Calculated properties

formula & case & theory & remark & result \\
\hline
fluorinated m-ZrO2(-111) with 18.0 F/nm² & ligand transfer F* + TiCl4 → Cl* + TiFCl3, which hands Cl to a top Zr atom (originally bonded to 5 F and 3 O; already with 2 Cl in place of as many F), 1.33 nm² surface cell & ωB97M-V//r2SCAN+rVV10 & r2SCAN+rVV10 missed its lab check on barriers; a lower path may exist; other bonds change too; the ligand ends on another atom; the products lie above the transition state; the saddle covers only part of the step; the starting surface has a lower form; the surface is metastable, as it has a lower form & overall barrier (largest rise from any state to a later one, desorption included) 1.39 eV \\
phosphorus in-diffusion at Pd(111) & 1.7 P atoms/nm², from the lowest-energy site within 2.15 Å below the surface to the lowest-energy site at a depth of 2.15–4.3 Å & BEEF-vdW on rescaled rev-vdW-DF2 geometries & not checked against measurements & overall barrier (without zero-point energy) 2.80 eV \\
monoclinic HfO2(001) hydroxylated to 7.6 bridging OH/nm² & reaction O-H* + SiH(NMe2)3 → O-SiH(NMe2)2* + HNMe2 (first ligand exchange), 1.06 nm² supercell & RPBE//r2SCAN+rVV10 & r2SCAN+rVV10 missed its lab check on barriers; the path ends above the lowest product, and the step's own rise may be far lower & overall barrier (largest rise from any state to a later one, desorption included) 1.29 eV \\
(110) ZnF2 with one additional ZnF2 unit & ligand transfer F* + Sn(acac)2 → acac* + SnF(acac), which hands acac to the added Zn atom (originally bonded to 5 F), 1.65 nm² surface cell & RPBE//r2SCAN+rVV10 & r2SCAN+rVV10 missed its lab check on barriers; a higher saddle may lie on the way; a lower path may exist; a more strongly bound state lies off this path; the saddle covers only a later part of the step & overall barrier (largest rise from any state to a later one, desorption included) 0.35 eV \\
inward diffusion of N at the Si-terminated NiSi2(111) surface & the most weakly bound atom of an adsorbed layer of 5.9 N atoms/nm² (3 per cell), with the others left on the surface, from its most stable site on the surface to that up to 2.58 Å deep & BEEF-vdW on rescaled rev-vdW-DF2 geometries & not checked against measurements; the layer reconstructs the surface, and other reconstructions may be lower; a whole plane shifted sideways, so it may depend on the slab's size; the saddle leads to a state with a displaced host atom & overall barrier (without zero-point energy) 1.35 eV \\
fluorinated (0001)-oriented alpha-phase Al2O3, fluorine areal density 15.3×10¹⁴ cm⁻² & ligand transfer F* + GaCl3 → Cl* + GaFCl2, which hands Cl to a top Al atom (originally bonded to 3 O and 3 F), 1.37 nm² surface cell & HSE06-D3(BJ)//r2SCAN+rVV10 & r2SCAN+rVV10 missed its lab check on barriers; a surface atom is also pulled from its site; the product has a lower form & overall barrier (largest rise from any state to a later one, desorption included) 3.64 eV \\
pristine bixbyite In2O3(111) & etch step *OH + *OH → *O + H2O(g) (H2O forming from OH and a neighbouring OH; once the site has reacted with 2 HF), 1.78 nm² surface cell & rev-vdW-DF2//r2SCAN+rVV10 & not checked against measurements; a better way to the gas may need less; the initial surface may have a lower form & overall barrier (largest rise from any state to a later one, desorption included) 2.49 eV \\
α-cristobalite SiO2(101) with 4.9 single silanols per nm² & etch step (*O)3SiF + HF(g) + NH3(g) → (*O)2SiF2 + *OH + NH3(g) (HF breaking the Si-O back bond, with NH3 as the proton's relay), 1.63 nm² cell & ωB97M-V//r2SCAN+rVV10 with a CCSD(T) cluster correction & r2SCAN+rVV10 missed its lab check on barriers; a better way to the gas may need less & overall barrier (largest rise from any state to a later one, desorption included) 1.53 eV \\
Ge(111), with one H on each top Ge atom & etch step (*Ge)3GeH + Br(g) → (*Ge)3Ge• + HBr(g) (Br• taking H), 1.25 nm² cell & RPBE//r2SCAN+rVV10 & r2SCAN+rVV10 missed its lab check on barriers; no saddle was found; semilocal DFT tends to lower or remove radicals' barriers & overall barrier (largest rise from any state to a later one, desorption included) 0.02 eV \\
TiN(111) where the next N layer is entirely NH & reaction N-H* + TiBr4 → N-TiBr3* + HBr (first ligand exchange), 0.93 nm² surface cell & r2SCAN+rVV10 & this method missed its lab check on barriers; a higher saddle may lie on the way; a lower path may exist; the path ends above the lowest product, and the step's own rise may be far lower & overall barrier (largest rise from any state to a later one, desorption included) 1.10 eV \\
boron in-diffusion at Mo(111) & 1.9 B atoms/nm², from the lowest-energy site within 2.15 Å below the surface to the lowest-energy site at a depth of 2.15–4.3 Å & RPBE on rescaled rev-vdW-DF2 geometries & not checked against measurements; a host atom moved far off its site & overall barrier (without zero-point energy) 2.03 eV \\
H in-diffusion at MnP-type RhSi(011) terminated by Si & in the b < a < c setting, the least strongly adsorbed atom of 10.1 H atoms/nm² (8 atoms/cell), the others still on the surface, from the most stable adsorbed site to the most stable site in the top 2.15 Å & r2SCAN+rVV10 on rescaled rev-vdW-DF2 geometries & not checked against measurements & overall barrier (without zero-point energy) 1.10 eV \\